Calculated properties

Formula & Space group & Functional & Result \\
\hline
Ac2MnMoO6 & P-1 & r2SCAN+U & ΔE_f -3.0 eV/atom \\
ordered GeSe0.5S1.5 & P2221 & DFT-r2SCAN & mass density 3.51 g cm⁻³; formation energy with respect to competing phases 10 meV atom⁻¹; energy of cohesion 3.56 eV/atom \\